First-principles data

Within GGA-PBEsol, body-centered cubic Nb is found to have a bulk modulus of 182 GPa. When it is measured, the bulk modulus is 170.2 GPa (bcc).
Within GGA-PBEsol, Al3 As1 Ga1 P1 Sb2 (Pm) is found to have a bulk modulus of 64 GPa.
Hg1 Pb3 S4 (Pm-3m) was studied in PET-OMat-S (machine-learned potential), where its bulk modulus equals 55 GPa.
HfZrTi2W8 (P3m1) was studied in GGA-PBE, where its bulk modulus equals 215 GPa.
Within Stillinger-Weber (force field), Cd4 S1 Se1 Te4 Zn2 (C2) is found to have a bulk modulus of 51 GPa.
F6 Pb2 Sr1 (P-3m1) was studied in GGA-PBEsol, where its bulk modulus equals 75 GPa.
ordered Si0.5Sn0.25Ge0.25 (P-4m2) was studied in r²SCAN, where its bulk modulus equals 73 GPa.
Within GGA-PBEsol, ordered Si0.5Sn0.375Ge0.125 (Pm-3m) is found to have a bulk modulus of 79 GPa.
Al5 In3 N4 P4 (Cm) was studied in PET-OMat-S (machine-learned potential), where its bulk modulus equals 102 GPa.
Ge1 Si10 Sn1 (Cm) was studied in GGA-PBEsol, where its bulk modulus equals 85 GPa.
ordered GaP0.5Sb0.5 (I-42d) was studied in GGA-PBEsol, where its bulk modulus equals 66 GPa.
Al2 Nb1 Ru4 Ti1 (R-3m) was studied in SevenNet-l3i5 (machine-learned potential), where its bulk modulus equals 203 GPa.
Hf1 N8 Ti6 Zr1 (P2/m) was studied in PET-MAD-S 1.6 (machine-learned potential), where its bulk modulus equals 243 GPa.
Within PET-OMat-S (machine-learned potential), PdPtSn8 (C222) is found to have a bulk modulus of 50 GPa.
Cd1 Ge1 Hf1 O6 Zn1 (R3) was studied in MACE-MPA-0+D3(BJ) (machine-learned potential), where its bulk modulus equals 187 GPa.
Within SevenNet-l3i5 (machine-learned potential), Na4SiGeS4O2 (Cm) is found to have a bulk modulus of 29 GPa.